Computed values

With HSEsol, we obtain for Mn2Sb2Te5 (No. 164) (+1.5% shear strain between [1-100] and [0001]) a net magnetic moment of 1.11 μB/atom.
With HSE06@PBE, we obtain for cubic CsPbBr3 (No. 221) (+2.4% uniaxial strain along [110], other dimensions held) a calculated smallest direct gap of 2.406 eV.
With PBE+U, we obtain for EuNdNi12P7 (No. 174) a volume of 12.7 Å³/atom.
Calculations on MgGeO3 (No. 155) (-0.8% biaxial strain in the (11-20) plane) with GGA-PBE (remark: doubtful) yield a hole mass (harmonic mean over directions) of 2.442 m_e.